Simulation summary

compound  case  theory  remark  ΔE relative to the polar Pca2_1 film [meV per formula unit]
monoclinic (P21/c) ZrO2  clamped to the polar phase's (101) plane at +2% biaxial strain, in its own lowest orientation  r2SCAN+rVV10  not checked against measurements  14.2
antipolar orthorhombic (Pbca) HfO2 with Ba on 6.25% of the cation sites and compensating vacancies on 3.12% of the O sites  clamped to the polar phase's (111) plane at +2% biaxial strain, in its own lowest orientation, one quasi-random Hf30Ba2O62 cell  r2SCAN meta-GGA  not checked against measurements  -9.4
P42/nmc-phase ZrO2 whose cation sites are 6.25% Ga and whose O sites are 1.56% vacant, the vacancies compensating the dopant  film constrained in plane to the (111) net of the polar phase, biaxially strained by -1%, own lowest-energy orientation, alloy modeled by one Zr30Ga2O63 SQS  HSE06 on r2SCAN+rVV10 geometries  the same calculation in r2SCAN+rVV10 missed its lab check; the polar phase is strongly distorted  -3.8
monoclinic Hf0.5Zr0.5O2, space group P21/c, doped with beryllium (3.12% of cation sites) and containing 1.56% compensating oxygen vacancies  film constrained in plane to the (111) net of the polar phase, biaxially strained by +2%, own lowest-energy orientation, alloy modeled by one Zr16Hf15BeO63 SQS  r2SCAN+rVV10  not checked against measurements  -24.9
P42/nmc-phase HfO2 whose cation sites are 6.25% Ca and whose O sites are 3.12% vacant, the vacancies compensating the dopant  film constrained in plane to the (001) net of the polar phase, biaxially strained by +2%, own lowest-energy orientation, alloy modeled by one Hf30Ca2O62 SQS  r2SCAN+rVV10  this method missed its lab check; the tetragonal cell is distorted, and is tetragonal only on average  6.7
monoclinic Hf0.5Zr0.5O2, space group P21/c, doped with strontium (3.12% of cation sites) and containing 1.56% compensating oxygen vacancies  film constrained in plane to the (111) net of the polar phase, biaxially strained by +2%, own lowest-energy orientation, alloy modeled by one Zr16Hf15SrO63 SQS  DFT-LDA  not checked against measurements  -7.1
antipolar orthorhombic (Pbca) HfO2 with Nd on 6.25% of the cation sites and compensating vacancies on 1.56% of the O sites  clamped to the polar phase's (111) plane at +2% biaxial strain, in its own lowest orientation, one quasi-random Hf30Nd2O63 cell  DFT-LDA  not checked against measurements  -16.4
ferroelectric orthorhombic (Pca2_1) ZrO2 with 1.56% uncompensated oxygen vacancies (per O site)  coherent with the polar phase's (111) plane at 0% biaxial strain, in its own energetically preferred orientation, Zr32O63 simulation cell  DFT (PBEsol)  not checked against measurements  0.0